A Bi-on-Ti substitution (BiTi) in L12 TiRh3 (sublattice concentration 1/8) was studied in HSE, where its density of states within about 0.4 eV of the Fermi level equals 0.549 states/eV per atom.
A neutral Pt self-interstitial (Pt_i) in La2ScPt3Si4 (P-4m2, no. 115) (30-atom simulation cell) was studied in HSE, where its density of states within about 0.4 eV of the Fermi level equals 0.319 states/eV per atom.
A Li-on-Zn substitution (LiZn) (site 1 of 2) in CrZn6 (I4/mmm, no. 139) (sublattice concentration 1/24) was studied in GGA-PBEsol, where its density of states within about 0.4 eV of the Fermi level equals 0.453 states/eV per atom, its spin polarisation near the Fermi level equals -11.26 %, its net spin moment of the cell equals 1.56 μB and its largest spin moment on one atom equals 2.164 μB.
Within BLYP, gamma-MoC (P-6m2) is found to have a density of states within about 0.4 eV of the Fermi level of 0.242 states/eV per atom.
Ni substituting for Rh in CsCl-type RhIn (Pm-3m) (25% Ni) was studied in GGA-PBEsol, where its density of states within about 0.4 eV of the Fermi level equals 0.563 states/eV per atom.
Neutral vanadium on the Ti site (site 3 of 3) in HfTi3VN5 (Cm, no. 8) (30-atom simulation cell) was studied in r²SCAN, where its density of states within about 0.4 eV of the Fermi level equals 0.400 states/eV per atom.
CaMg2Co9 (R-3m, no. 166) was studied in optPBE-vdW, where its density of states within about 0.4 eV of the Fermi level equals 1.230 states/eV per atom, its spin polarisation near the Fermi level equals -63.54 % and its largest spin moment on one atom equals 1.604 μB.
Zr3TiTa2Ge4 (Amm2, no. 38) was studied in optB88-vdW, where its density of states within about 0.4 eV of the Fermi level equals 0.533 states/eV per atom and its energy of mixing from Ti2TaGe2 and Zr2TaGe2 in the P4/mbm structure equals 13.79 meV/atom.
Sr3Ga2Al2 (C2/m) was studied in HSE, where its density of states within about 0.4 eV of the Fermi level equals 0.432 states/eV per atom.
ordered Mg1.5Zn0.5Au (P4/mmm, no. 123) was studied in r2SCAN+SOC, where its density of states within about 0.4 eV of the Fermi level equals 0.274 states/eV per atom.
A Pb-on-In substitution (PbIn) in Hf5In2 (P-1, no. 2) (sublattice concentration 1/8) was studied in LDA, where its density of states within about 0.4 eV of the Fermi level equals 0.907 states/eV per atom.
Cd substituting for In (site 2 of 3) in In3B3P5As (P3m1) (1 in 9) was studied in HSE, where its density of states within about 0.4 eV of the Fermi level equals 0.083 states/eV per atom.
Within GGA-PBEsol, a neutral Zr-on-Ga antisite in Zr5Ga2Sb (Fmmm) (32-atom cell) is found to have a density of states within about 0.4 eV of the Fermi level of 0.938 states/eV per atom.
Within optB86b-vdW, Ta12OsRu3 (I4/mmm, no. 139) is found to have a density of states within about 0.4 eV of the Fermi level of 0.556 states/eV per atom and an energy of mixing from Ta3Ru and Ta3Os in the P4/mmm structure of -0.783 meV/atom.
Within r2SCAN+SOC, beta-CoAl is found to have a density of states within about 0.4 eV of the Fermi level of 0.444 states/eV per atom.
Within GGA-PBEsol, Ir substituting for Co in CrCoPt2 (P4/mmm) (1 in 8) (remark: doubtful: the cell isn't fully relaxed) is found to have a density of states within about 0.4 eV of the Fermi level of 1.059 states/eV per atom, a spin polarisation near the Fermi level of 71.92 %, a net spin moment of the cell of 9.118 μB and a largest spin moment on one atom of 2.574 μB.